{"compound": "H-saturated Si(100)-(2×1) dimer surface, one H per dimer atom", "system": "reaction Si-H* + BCl3 → Si-BCl2* + HCl (ligand exchange on a hydrogen-ended surface), 1.18 nm² supercell", "method": "transition-state theory on r2SCAN+rVV10", "remark": "not checked against measurements", "log10 k_ads→TS (k in s⁻¹) at 300 °C": 0.0, "log10 k_ads→TS (k in s⁻¹) at 400 °C": 1.8}
{"compound": "hydroxylated α-cristobalite SiO₂(101) with 4.9 single silanols per nm²", "system": "reaction O-MoCl4* + AlHMe2 → O-MoHCl3* + AlMe2Cl (ligand swap with a co-reactant; following O-H* + MoCl5 → O-MoCl4* + HCl; the grafted Mo is bonded to one O of the surface), 1.63 nm² supercell", "method": "transition-state theory on r2SCAN+rVV10", "remark": "not checked against measurements; a lower path may exist; the products lie above the transition state", "log10 k_ads→TS (k in s⁻¹) at 100 °C": 11.1, "log10 k_ads→TS (k in s⁻¹) at 200 °C": 11.4, "log10 k_ads→TS (k in s⁻¹) at 300 °C": 11.6, "log10 k_ads→TS (k in s⁻¹) at 400 °C": 11.7}
{"compound": "Si(001)-(2×1):H", "system": "reaction SnCl4(g) + H* → SnCl3* + HCl(g) (exchange with a surface group; the two bonds swap partners) at a surface Ge atom next to Si, 2.36 nm² supercell", "method": "transition-state theory on ωB97M-V//r2SCAN+rVV10", "remark": "not checked against measurements; a lower path may exist", "log10 k_ads→TS (k in s⁻¹) at 800 °C": 5.8, "log10 k_ads→TS (k in s⁻¹) at 1000 °C": 7.0}
{"compound": "hydroxylated anatase TiO₂(001) (4.7 terminal OH nm⁻²)", "system": "reaction O-H* + TiCl4 → O-TiCl3* + HCl (first ligand exchange), 1.28 nm² supercell", "method": "transition-state theory on HSE06-D3(BJ)//r2SCAN+rVV10", "remark": "r2SCAN+rVV10 missed its lab check on barriers; a more strongly bound state lies off this path; other bonds change too; the products lie above the transition state", "log10 k_ads→TS (k in s⁻¹) at 100 °C": 10.9, "log10 k_ads→TS (k in s⁻¹) at 200 °C": 11.3, "log10 k_ads→TS (k in s⁻¹) at 300 °C": 11.5, "log10 k_ads→TS (k in s⁻¹) at 400 °C": 11.7}
{"compound": "hydroxylated α-Al2O3(0001), with 15.3 bridging OH per nm²", "system": "reaction O-H* + (O)2AlMe* → (O)3Al* + CH4 (later ligand exchange; following O-H* + AlMe3 → O-AlMe2* + CH4 and then O-H* + O-AlMe2* → (O)2AlMe* + CH4; the grafted Al is bonded to one Al, two O and one OH of the surface), 1.37 nm² cell", "method": "transition-state theory on rev-vdW-DF2//r2SCAN+rVV10", "remark": "r2SCAN+rVV10 missed its lab check on barriers", "log10(k/s⁻¹) at 100 °C": -13.4, "log10(k/s⁻¹) at 200 °C": -8.0, "log10(k/s⁻¹) at 300 °C": -4.6, "log10(k/s⁻¹) at 400 °C": -2.1}
{"compound": "hydroxylated monoclinic-phase ZrO₂ (1̄11), bridging OH site density 4.5 per nm²", "system": "reaction O-H* + BCl3 → O-BCl2* + HCl (first ligand exchange), 1.33 nm² supercell", "method": "transition-state theory on HSE06-D3(BJ)//r2SCAN+rVV10", "remark": "r2SCAN+rVV10 missed its lab check on barriers", "log10 k_ads→TS (k in s⁻¹) at 100 °C": -2.0, "log10 k_ads→TS (k in s⁻¹) at 200 °C": 1.0, "log10 k_ads→TS (k in s⁻¹) at 300 °C": 3.0, "log10 k_ads→TS (k in s⁻¹) at 400 °C": 4.4}
{"compound": "β-Si₃N₄(0001) with 6.0 surface NH₂ and 6.0 surface NH species per square nanometre", "system": "reaction N-AlMeCl* + NH3 → N-AlCl(NH2)* + CH4 (co-reactant's ligand exchange; following N-H* + AlMe2Cl → N-AlMeCl* + CH4; the grafted Al is bonded to one N and two NH2 of the surface), 1.50 nm² supercell", "method": "transition-state theory on ωB97M-V//r2SCAN+rVV10 with a CCSD(T) cluster correction", "remark": "r2SCAN+rVV10 missed its lab check on barriers", "log10 k_ads→TS (k in s⁻¹) at 300 °C": -0.5, "log10 k_ads→TS (k in s⁻¹) at 400 °C": 1.4}
{"compound": "clean Si(001)-2×1, with one As atom just under the site", "system": "reaction SiH2Cl2(g) → SiHCl2* + H* (dissociative adsorption) at the two atoms of one dimer (bare Si and bare Si), 2.36 nm² cell", "method": "transition-state theory on HSE06-D3(BJ)//r2SCAN+rVV10", "remark": "r2SCAN+rVV10 missed its lab check on barriers; its electronic state is in doubt", "log10 k_ads→TS (k in s⁻¹) at 800 °C": 10.8, "log10 k_ads→TS (k in s⁻¹) at 1000 °C": 10.9}
{"compound": "otherwise adsorbate-free Ge(001)-2×1 at +1.5% in-plane strain", "system": "reaction SiH2* → SiH* + H* (decomposition of an adsorbed fragment; the group's H moves to a surface Ge atom that is two bonds from its site) bridging the two atoms of one dimer (Ge and Ge), 2.64 nm² supercell", "method": "transition-state theory on r2SCAN+rVV10", "remark": "this method missed its lab check on barriers", "log10(k/s⁻¹) at 300 °C": 1.6, "log10(k/s⁻¹) at 400 °C": 3.3, "log10(k/s⁻¹) at 500 °C": 4.6}
{"compound": "hydroxylated rutile SnO₂ (110) surface with terminal and bridging OH densities of 4.7 and 4.7 nm⁻² respectively", "system": "reaction O-Sn(NMe2)3* + H2O → O-Sn(NMe2)2(OH)* + HNMe2 (co-reactant's ligand exchange; following O-H* + Sn(NMe2)4 → O-Sn(NMe2)3* + HNMe2; the grafted Sn is bonded to one O and one OH of the surface), 1.29 nm² supercell", "method": "transition-state theory on HSE06-D3(BJ)//r2SCAN+rVV10", "remark": "r2SCAN+rVV10 missed its lab check on barriers; a barrierless path may exist; a lower path may exist; sensitive to the slab's thickness", "log10 k_ads→TS (k in s⁻¹) at 300 °C": 4.9, "log10 k_ads→TS (k in s⁻¹) at 400 °C": 6.2}
{"compound": "otherwise H-terminated 4H-SiC(0001̄) with bilayer steps", "system": "reaction C2H5* → H* + C2H4(g) (β-hydride elimination; the group's β H atom goes to the Si atom that bore the alkyl) at two neighbouring atoms of a step's edge (Si-C2H5 and Si-H), 2.62 nm² supercell", "method": "transition-state theory on ωB97M-V//r2SCAN+rVV10 with a CCSD(T) cluster correction", "remark": "not checked against measurements", "log10(k/s⁻¹) at 1100 °C": 0.7, "log10(k/s⁻¹) at 1350 °C": 2.7, "log10(k/s⁻¹) at 1600 °C": 4.2}
{"compound": "amorphous InGaZnO₄ with a surface OH concentration of 6.9 per nm²", "system": "reaction O-H* + O-GaMe2* → (O)2GaMe* + CH4 (later ligand exchange; following O-H* + GaMe3 → O-GaMe2* + CH4; the grafted Ga is bonded to two O of the surface), 1.16 nm² supercell", "method": "transition-state theory on rev-vdW-DF2//r2SCAN+rVV10", "remark": "r2SCAN+rVV10 missed its lab check on barriers; one patch of a glass that a learned potential made; other bonds change too", "log10(k/s⁻¹) at 100 °C": -3.8, "log10(k/s⁻¹) at 200 °C": -0.3, "log10(k/s⁻¹) at 300 °C": 2.0, "log10(k/s⁻¹) at 400 °C": 3.6}
{"compound": "2×1 reconstruction of the clean Si(001) surface", "system": "reaction AsH3(g) → AsH2* + H* (dissociative adsorption; AsH2 goes to the Ga atom and H to the Si atom) at the two atoms of one dimer (bare Si and bare Ga), 2.36 nm² supercell", "method": "transition-state theory on r2SCAN+rVV10", "remark": "this method missed its lab check on barriers; a lower path may exist; the adsorbed state is at another site", "log10 k_ads→TS (k in s⁻¹) at 400 °C": 6.6, "log10 k_ads→TS (k in s⁻¹) at 600 °C": 8.1, "log10 k_ads→TS (k in s⁻¹) at 800 °C": 9.1, "log10 k_ads→TS (k in s⁻¹) at 1000 °C": 9.7}
{"compound": "bare Mo(110)", "system": "reaction WCl4* → WCl3* + Cl* (further dissociation; following WCl5 → WCl4* + Cl*; the grafted W is bonded to four Mo of the surface), 1.12 nm² cell", "method": "transition-state theory on RPBE//r2SCAN+rVV10", "remark": "not checked against measurements", "log10(k/s⁻¹) at 100 °C": 9.2, "log10(k/s⁻¹) at 200 °C": 9.8, "log10(k/s⁻¹) at 300 °C": 10.3, "log10(k/s⁻¹) at 400 °C": 10.5}